DFT results

We ran MACE-MPA-0 (machine-learned potential) on a (0001) slab of trigonal Ce$_{2}$O$_{3}$ [P$\bar{3}$m1, no. 164] (slab thickness = 5.9 Å) and found that its surface energy per unit area is 0.69 J m-2.

We ran r2SCAN meta-GGA on a (100) slab of tetragonal LaPd$_{2}$Sb$_{2}$ [P4/nmm, no. 129] (slab thickness = 7.0 Å) and found that its surface energy per unit area is 0.84 J m-2.